Computed values

PdRu (space group P4/nmm) was studied in r2SCAN meta-GGA (remark: metallic, and in good metals electrons carry most of the heat), where its electronic thermal conductivity by Wiedemann Franz at 300 K equals 76 W/(m K), its bulk over shear modulus equals 2.03, its longitudinal sound speed equals 5.69 km/s, its transverse sound speed equals 3.10 km/s, its mean sound speed equals 3.46 km/s, its Debye temperature equals 425 K and its minimum lattice thermal conductivity equals 1.1 W/(m K). Within r2SCAN+rVV10, Br₂I₄PtTl₂ (space group C2/m) is found to have an electron effective mass of 0.47 m_e. Within r2SCAN meta-GGA, Al₂La₃Pt₄ (space group C2/m) is found to have a states at the Fermi level per eV per atom of its element (La 5d) of 0.93, a states at the Fermi level per eV per atom of its element (La 4f) of 0.11, a states at the Fermi level per eV per atom of its element (Pt 5d) of 0.22 and a states at the Fermi level per eV per atom of its element (Al 3p) of 0.73. Within r2SCAN meta-GGA, LaYAl3 (space group Cmcm) is found to have a reflectance (450 nm) of 49 %, a reflectance (550 nm) of 46 %, a reflectance (633 nm) of 46 % and a reflectance (650 nm) of 47 %.